Computed values

Task: estimate the PBEsol ΔSCF on r2SCAN geometries result for Mg on Hf's site next to interstitial Li in monoclinic HfO2 (P21/c) (charge -1, atom: Mg with 6 O at 2.01 to 2.31 Å and 1 Li at 2.30 Å, part of the defect) (remark: such values missed their lab check, which had only other elements; the frozen core may make Mg's shifts 10 to 20% too large).
Answer: Mg 2p BE shift referenced to the magnesium-on-hafnium defect with charge -2 0.12 eV

Q: What does rev-vdW-DF2 give for the reaction HfCpCl3* → HfCl3* + (Cp)* on Hf/N-terminated HfN(100) (remark: this method puts whole depositions too far uphill)?
A: The energy change of the surface reaction, each species adsorbed on its own is 0.46 eV.

Q: What does DLPNO-CCSD(T)/CBS//B3LYP-D4 plus ωB97M-V/SMD solvation give for the reaction of HCl with Ga(OH)2(H2O)–AsH2 (model compound for GaAs) that cleaves the Ga–As linkage in aqueous solution (3 further explicit waters, etchant at 1 mol/L, its parts already together, a path on which the metal first binds the new group) (remark: this method missed its lab check; includes the metal's uptake of water; the metal may hold too few waters)?
A: The ΔG of the reactant complex vs. separated reactants (25 °C) is -27.6 kJ/mol, the free energy of the Ga–Cl bond-forming transition state TS1 relative to the isolated reactants at 25 °C is -6.4 kJ/mol, the Gibbs energy change at 25 °C from the separated reactants to the first intermediate (bond uncleaved, metal bearing a new group other than water) is -55.4 kJ/mol, the Gibbs energy ΔG of transition state 2 (transfer of hydrogen) relative to the infinitely separated reactants at 25 °C is 31.6 kJ/mol, the Gibbs energy of the 2nd intermediate with respect to the infinitely separated reactants at 25 °C (bond retained, new group other than water coordinated to the metal) is -11.9 kJ/mol and the Gibbs free energy of the product complex relative to the separated reactants at 25 °C is -37.7 kJ/mol.

Q: What does ωB97M-V//r2SCAN+rVV10 give for the reaction Pb* + F* + HNMe2(g) → Pb(NMe2)* + HF(g) at a top Pb atom (originally bonded to 7 F) on β-PbF2 (111) surface (1.35 nm² cell) (remark: not checked against measurements; may include a rearrangement of the surface)?
A: The reaction energy ΔE for taking up the ligand is 1.57 eV.